Crystal; Space group; Method; Remark; Result
Br6 Na1 Rb2 Tl1; R-3, #148; GGA-PBEsol; doubtful: the cell is unstable against strain in DFT; "second-order elastic constant C11 24.06 GPa; second-order elastic constant C12 16.25 GPa; second-order elastic constant C13 11.06 GPa; second-order elastic constant C33 19.30 GPa; second-order elastic constant C44 -6.31 GPa"
P1 Pt4 Si1; R-3m, #166; HSE06; doubtful: the cell is unstable against strain in DFT; "second-order elastic constant C11 161.1 GPa; second-order elastic constant C12 332.7 GPa; second-order elastic constant C13 190.4 GPa; second-order elastic constant C33 299.4 GPa; second-order elastic constant C44 -207.2 GPa"
Hf1 V1 Zn1; P4/nmm, #129; PET-OMat-S (machine-learned potential); doubtful: the cell is unstable against strain in DFT; "second-order elastic constant C11 111.0 GPa; second-order elastic constant C12 141.3 GPa; second-order elastic constant C13 94.91 GPa; second-order elastic constant C33 201.0 GPa; second-order elastic constant C44 57.57 GPa"
Au2 Nb1; I4/mmm, #139; MACE-MPA-0 (machine-learned potential); doubtful: the cell is unstable against strain in DFT; "second-order elastic constant C11 162.8 GPa; second-order elastic constant C12 193.5 GPa; second-order elastic constant C13 157.2 GPa; second-order elastic constant C33 292.2 GPa; second-order elastic constant C44 62.83 GPa"
Cl1 F2 Li1; P6_3/mmc, #194; GGA-PBEsol; doubtful: the cell is unstable against strain in DFT; "second-order elastic constant C11 52.83 GPa; second-order elastic constant C12 21.09 GPa; second-order elastic constant C13 25.74 GPa; second-order elastic constant C33 152.4 GPa; second-order elastic constant C44 -9.89 GPa"
Rh1 Ti3; Pm-3n, #223; GGA-PBEsol; doubtful: the cell is unstable against strain in DFT; "second-order elastic constant C11 184.2 GPa; second-order elastic constant C12 151.3 GPa; second-order elastic constant C44 -17.09 GPa"
Cu2 F6 Te1; P-31m, #162; GGA-PBEsol; doubtful: the cell is unstable against strain in DFT; "second-order elastic constant C11 86.65 GPa; second-order elastic constant C12 72.28 GPa; second-order elastic constant C13 84.59 GPa; second-order elastic constant C33 121.6 GPa; second-order elastic constant C44 -26.03 GPa"
Ca1 Hg1 S3 Zn1; P3m1, #156; GGA-PBEsol; doubtful: the cell is unstable against strain in DFT; "second-order elastic constant C11 72.73 GPa; second-order elastic constant C12 46.19 GPa; second-order elastic constant C13 39.43 GPa; second-order elastic constant C33 96.38 GPa; second-order elastic constant C44 -6.44 GPa"
As2 Ca1 Sn1; I-42d, #122; HSE06; doubtful: the cell is unstable against strain in DFT; "second-order elastic constant C11 93.77 GPa; second-order elastic constant C12 39.03 GPa; second-order elastic constant C13 33.87 GPa; second-order elastic constant C33 24.28 GPa; second-order elastic constant C44 18.38 GPa"
Ac1 Br1 Mg1 Si1; R-3m, #166; SevenNet-0+D3(BJ) (machine-learned potential); -; "second-order elastic constant C11 63.70 GPa; second-order elastic constant C12 33.78 GPa; second-order elastic constant C13 32.11 GPa; second-order elastic constant C33 43.36 GPa; second-order elastic constant C44 24.60 GPa"
Br1 F2 Na1; P6_3/mmc, #194; BLYP; doubtful: the cell is unstable against strain in DFT; "second-order elastic constant C11 36.58 GPa; second-order elastic constant C12 13.26 GPa; second-order elastic constant C13 20.58 GPa; second-order elastic constant C33 71.80 GPa; second-order elastic constant C44 -1.58 GPa"
V2 W1 Zr1; Fm-3m, #225; MACE-MPA-0 (machine-learned potential); -; "second-order elastic constant C11 263.6 GPa; second-order elastic constant C12 127.4 GPa; second-order elastic constant C44 -0.58 GPa"
Nb2W2O11; R-3m; MACE-MPA-0+D3(BJ) (machine-learned potential); -; "second-order elastic constant C11 121.3 GPa; second-order elastic constant C12 66.52 GPa; second-order elastic constant C13 25.37 GPa; second-order elastic constant C33 36.88 GPa; second-order elastic constant C44 3.36 GPa"
Cu1 Ti1 W1; I4mm, #107; HSE06; doubtful: the cell is unstable against strain in DFT; "second-order elastic constant C11 107.4 GPa; second-order elastic constant C12 335.1 GPa; second-order elastic constant C13 166.8 GPa; second-order elastic constant C33 202.2 GPa; second-order elastic constant C44 69.64 GPa"
Fe1 Ga2 Mn1; Fm-3m, #225; PET-OMat-S (machine-learned potential); -; "second-order elastic constant C11 62.91 GPa; second-order elastic constant C12 102.5 GPa; second-order elastic constant C44 68.29 GPa"
B5 In2 Sb7; R3m, #160; MACE-MPA-0 (machine-learned potential); -; "second-order elastic constant C11 110.5 GPa; second-order elastic constant C12 52.75 GPa; second-order elastic constant C13 37.11 GPa; second-order elastic constant C33 73.25 GPa; second-order elastic constant C44 -17.83 GPa"
Ag4 Cu1 Ir1; I422, #97; PET-OMat-S (machine-learned potential); -; "second-order elastic constant C11 110.6 GPa; second-order elastic constant C12 121.1 GPa; second-order elastic constant C13 82.98 GPa; second-order elastic constant C33 165.1 GPa; second-order elastic constant C44 8.83 GPa"